Calculated properties

We ran r²SCAN on the (100) surface plane of tetragonal LaRu2Si2 in I4/mmm (4.2 Å thin film) (remark: doubtful: it includes the strain energy of another functional's geometry) and found that its surface energy is 2.11 J/m2.
We ran PBEsol on the (100) surface plane of tetragonal HgIn2 in I4/mmm (8.6 Å thin film) and found that its surface energy is 0.48 J/m2.